SevenNet-l3i5 (machine-learned potential) predicts that MgZnGeSiP4 (space group #82) has a cell volume per atom of 21.0 A^3/atom.

PBEsol gives fcc Au (+3% uniaxial strain along [001]) a ρλ perpendicular to the c-axis of 8.447 10⁻¹⁶ Ω m², a ρλ figure of merit for c-axis transport of 8.277 10⁻¹⁶ Ω m² and a tension-positive uniaxial stress of 1.549 GPa.

MACE-MPA-0 (machine-learned potential) gives Cd2SnSiAs4 (space group #121) a ΔEf of -0.10 eV atom⁻¹.

r2SCAN predicts that CsRbLiGaH6 (space group P3m1) has an electron effective mass m* of 0.42 m_e.

HSE06 gives NbPtCu4 (space group #216) a DOS within ~0.2 eV of EF of 0.423 states/eV per atom.

PBEsol predicts that Zn4InGaO7 (space group #194) (-1.2% biaxial strain in the (11-20) plane) has a frequency of the lowest Γ-point optical mode (negative values denote imaginary frequencies) of 24.16 cm⁻¹.

r2SCAN predicts that SnSi4Ge2C (space group Pm) has a min. Si–1NN distance of 1.887 Å and a longest Si bond length in the first coordination shell of 2.541 Å.

r2SCAN gives CsCdP (space group #194) a theoretical density of 4.666 g/cm^3, an average distance from each atom to its closest neighbor of 2.993 Å, a lattice constant a of 4.432 Å, a c of 11.56 Å and a mean distance d_avg of the 12 nearest atoms from the Cs site of 3.860 Å.